With r2SCAN+rVV10, we obtain for Ge4V4Re2O25 (P-1) a net magnetic moment μ of 0.00 μB per atom. With PBEsol, we obtain for NaBi2 (Immm) a net magnetic moment μ of 0.00 μB per atom. Calculations on Sr4MgSiTe2Se (P63/mmc) with r2SCAN yield a net magnetic moment μ of 0.00 μB per atom. Calculations on AgCu4Pt3O8 (P2/m) with r2SCAN yield a net magnetic moment μ of 0.06 μB per atom. Calculations on Gd2O(CO3)2 (P321) with HSE06 (remark: the magnetic order is undecided) yield a net magnetic moment μ of 0.00 μB per atom. With r2SCANh, we obtain for Pb15PtZr4Ti12O48 (Cm) a net magnetic moment μ of 0.00 μB per atom. Calculations on LiAl2O2N (Pnnm) with r2SCAN+rVV10 yield a net magnetic moment μ of 0.00 μB per atom. With r2SCAN, we obtain for Zr2TiN4 (Pnma) a net magnetic moment μ of 0.00 μB per atom. Calculations on TaNi5Pb2 (I4/mmm) with r2SCAN yield a net magnetic moment μ of 0.00 μB per atom. Calculations on CsZr3N4 (P63/mmc) with r2SCAN+rVV10 yield a net magnetic moment μ of 0.00 μB per atom. With r2SCAN+rVV10, we obtain for RePt3 (R-3m) a net magnetic moment μ of 0.00 μB per atom. With r2SCAN+rVV10, we obtain for Mg2TeSe (P-6m2) a net magnetic moment μ of 0.00 μB per atom. Calculations on K3SrCaY3Mn4O16 (P21) with r2SCAN yield a net magnetic moment μ of 0.00 μB per atom. With r2SCAN, we obtain for Ir4Si9 (I4/m) a net magnetic moment μ of 0.00 μB per atom. Calculations on KLa2Te3 (P63/mmc) with r2SCAN+rVV10 yield a net magnetic moment μ of 0.00 μB per atom. Calculations on In32GeBi30Te (Cm) with r2SCAN+rVV10 yield a net magnetic moment μ of 0.00 μB per atom. With r2SCAN, we obtain for TiNb3N6 (P21/m) a net magnetic moment μ of 0.00 μB per atom. With r2SCAN+U, we obtain for Ni3O2(BO3) (Pbam) a net magnetic moment μ of 0.33 μB per atom. Calculations on Li6LaYAs4 (P-3m1) with optB86b-vdW yield a net magnetic moment μ of 0.00 μB per atom. With r2SCAN, we obtain for MgBeB8 (Pmn21) a net magnetic moment μ of 0.00 μB per atom. Calculations on NaAg3O4 (Pm-3n) with HSE06 yield a net magnetic moment μ of 0.06 μB per atom. With r2SCAN, we obtain for FeN (F-43m) a net magnetic moment μ of 0.00 μB per atom. Calculations on Pd3Al4Ge (R-3m) with r2SCAN yield a net magnetic moment μ of 0.00 μB per atom. Calculations on RhBi2 (P31m) with r2SCAN+rVV10 yield a net magnetic moment μ of 0.00 μB per atom.